At the r²SCAN+rVV10 level, In2Se3 (space group Imm2) shows an elastic constant C$_{11}$ of 69.0 GPa, an elastic constant C$_{12}$ of 8.1 GPa, an elastic constant C$_{13}$ of 20.5 GPa, an elastic constant C$_{22}$ of 54.9 GPa, an elastic constant C$_{23}$ of 22.9 GPa and an elastic constant C$_{33}$ of 36.8 GPa.